Simulation summary

- Rb6Cu3MnTa2Se4S8 (Fddd, No. 70): r²SCAN formation energy -1.08 eV/atom
- intermetallic RhZnAl2 (P63mc, No. 186): r²SCAN formation energy -0.64 eV/atom
- radium niobium oxide Ra4Nb6O13 (I4/mmm, No. 139): GGA-PBEsol formation energy -2.65 eV/atom
- SrCaTiGeO6 (R3): r²SCAN formation energy -2.96 eV/atom
- niobium gallium germanide NbGaGe (Cmcm, No. 63): r²SCAN formation energy -0.36 eV/atom
- zirconium palladium silicide ZrPd5Si (P4/mmm, No. 123): r²SCAN formation energy -0.79 eV/atom
- sodium technetium oxide NaTcO2 (R-3m, No. 166): r²SCAN formation energy -1.52 eV/atom
- α-yttrium pyrosilicate: r2SCAN+rVV10 formation energy -3.56 eV/atom
- cesium strontium magnesium fluoride Cs2SrMgF6 (Pm-3m, No. 221): r2SCAN+rVV10 formation energy -3.62 eV/atom
- Ba3Si4Te (Pnma): r²SCAN formation energy -0.84 eV/atom
- CaYSbTe (P4/mmm, No. 123): r2SCAN+rVV10 formation energy -1.61 eV/atom
- palladium arsenide Pd15As2 (R-3, No. 148): r²SCAN formation energy -0.16 eV/atom